calcite CaCO3 was studied in HSE06, where its net magnetization equals 0.00 μB per atom.
Within linear response in r²SCAN, orthorhombic La2Rh2Au (space group Cmmm) is found to have an EPC constant λ calculated with r2SCAN of 0.66.
Within r²SCAN+D4, orthorhombic BiCl2 (space group Ccce) is found to have a ν_NQR of the highest-frequency ²⁰⁹Bi line of 254.3 MHz.
rhombohedral TlC4N3 (space group R-3c) was studied in r²SCAN, of the electrons alone, at long wavelengths, where its refr. index equals 1.828 and its optical anisotropy Δn equals 0.316.